bare RuAl(110), surface Ru atom (bonded to H, 6 Al and 4 Ru; 0.1 Å above the adsorbate-free surface's top heavy atom) beside reacted EtSH (split into C2H5S (on Ru) and H (on Ru)), coverage 1.00 per nm² by RPBE ΔSCF on r2SCAN+rVV10 geometries (remark: its lab check passed, but had no case like this; other products may be lower) -> EB(Ru 3d5/2) − EB(substrate Ru 3d5/2) -0.06 eV